Simulation summary

| Formula | Symmetry | System | Theory | Remark | ΔE_sub [eV] |
|---|---|---|---|---|---|
| YScInN3 | P3m1 | Ti at the Y position, 1 in 4 | PET-OMAD-S (machine-learned potential) | - | 0.5 |
| HfSnS4 | P3m1 | Se substituting for S (site 2 of 4), 1 in 16 | PBE+D3(BJ) | - | 0.3 |
| ordered In0.25Ga0.75Se | P3m1 | Sn at the In position (site 2 of 2), 1 in 6 | PET-OMat-S+D3(BJ) (machine-learned potential) | - | 0.6 |
| zinc-blende GaP | F-43m | Sb at the P position, 1 in 27 | DFT-r2SCAN | - | 1.2 |
| marcasite-type RuSb2 | - | Ag at the Ru position, 1 in 8 | vdW-DF-cx | doubtful: it includes the strain energy of another functional's geometry | 1.3 |
| MgCu3S2Se2 | P3m1 | Bi at the Mg position, 1 in 4 | DFT-r2SCAN | - | 2.6 |
| ordered TiSi0.5Ge0.5 | Pmmm | Ga at the Ge position, under -1.2% of biaxial strain in the (100) plane (on the ordered crystal's own axes), 1 in 8 | DFT-PBE | - | 0.1 |
| alpha-KHF2 | I4/mcm | Rb substituting for K, 1 in 8 | DFT-PBEsol | - | 0.1 |
| bcc Cr | - | Ti at a substitutional site, 1 in 32 | DFT-PBE | doubtful | -0.1 |
| ordered Ga0.25Al0.75N | P3m1 | B at the Ga position, 1 in 4 | DFT-PBEsol | - | 0.2 |
| ZnSiN2 | P3m1 | Ge at the N position (next to 3 Si and 1 Zn), 1 in 18 | DFT-PBE | - | 3.8 |
| ordered Na0.5Li0.5NbBr6 | Pc | Te at the Br position (site 4 of 12), 1 in 24 | DFT (LDA) | doubtful: it includes the strain energy of another functional's geometry | 2.5 |